DFT results

## non-crystalline InGaZnO4 formed by cooling at 270 kelvin per picosecond, O atom (neighbours Ga at 1.86 Å (which has 4 O), Zn at 2.05 Å (5 O), Ga at 2.06 Å (3 O), In at 2.36 Å (5 O); 2.63 Å from the defect) at an O vacancy (charge 0; the missing O was bonded to 2 In, 1 Ga and 1 Zn; nearest metals Ga at 1.5 Å, Zn at 2.2 Å, In at 2.3 Å, In at 2.8 Å and Ga at 3.3 Å), smeared by 1 eV, energy axis anchored to the peak position measured for ZnO
r²SCAN with a full core hole results
remark: such values missed their lab check; a learned potential made the glass
onset of the O K-edge absorption (where the cross-section reaches 0.25 Mb): 531.75 eV
centroid of the O K-edge absorption (over 528 to 548 eV): 538.36 eV
peak energy of the O K-edge absorption (1st of 3 peaks): 534.4 eV
peak energy of the O K-edge absorption (2nd of 3 peaks): 536.1 eV
peak energy of the O K-edge absorption (3rd of 3 peaks): 540.6 eV

## amorphous oxide of In and Ga in the atomic ratio 1:2, O atom (neighbours Ga at 1.82 Å (which has 4 O), In at 2.17 Å (5 O), Ga at 2.17 Å (5 O), In at 2.29 Å (6 O)), non-defective cell, melt-quench realization 6, spectrum broadened by 1 eV, photon energies calibrated using the experimental ZnO peak
r²SCAN with half a core hole results
remark: such values missed their lab check; a learned potential made the glass
onset of the O K-edge absorption (where the cross-section reaches 0.25 Mb): 532.07 eV
centroid of the O K-edge absorption (over 528 to 548 eV): 538.89 eV
peak energy of the O K-edge absorption (1st of 2 peaks): 534.3 eV
peak energy of the O K-edge absorption (2nd of 2 peaks): 538.4 eV

## amorphous InGaZnO_x (In/Ga/Zn molar ratio 2/3/1), O atom (of a hydroxyl; neighbours Ga at 1.88 Å (which has 4 O), In at 2.15 Å (6 O); H at 0.975 Å; 0.98 Å from the defect) at interstitial H (charge +1; as a hydroxyl; nearest metals Ga at 2.4 Å, Ga at 2.6 Å, In at 2.7 Å, Ga at 2.8 Å and Ga at 3.0 Å), smeared by 1 eV, energy axis anchored to the peak position measured for ZnO
r²SCAN with a full core hole results
remark: such values missed their lab check; a learned potential made the glass
onset of the O K-edge absorption (where the cross-section reaches 0.25 Mb): 534.27 eV
centroid of the O K-edge absorption (over 528 to 548 eV): 539.27 eV
peak energy of the O K-edge absorption (the only peak): 536.1 eV

## amorphous oxide of Ga and Zn in the atomic ratio 2:1, O atom (neighbours Ga at 1.85 Å (which has 4 O), Ga at 1.92 Å (4 O), Zn at 1.95 Å (3 O); 1.98 Å from the defect) at an O vacancy (charge +2; the missing O was bonded to 2 Ga and 1 Zn; nearest metals Ga at 2.3 Å, Zn at 2.3 Å, Ga at 2.4 Å, Ga at 3.1 Å and Ga at 3.4 Å), smeared by 1 eV, energy axis anchored to the peak position measured for ZnO
r²SCAN with half a core hole results
remark: such values missed their lab check; a learned potential made the glass
onset of the O K-edge absorption (where the cross-section reaches 0.25 Mb): 532.61 eV
centroid of the O K-edge absorption (over 528 to 548 eV): 538.94 eV
peak energy of the O K-edge absorption (1st of 4 peaks): 535.2 eV
peak energy of the O K-edge absorption (2nd of 4 peaks): 536.9 eV
peak energy of the O K-edge absorption (3rd of 4 peaks): 539.1 eV
peak energy of the O K-edge absorption (4th of 4 peaks): 544.2 eV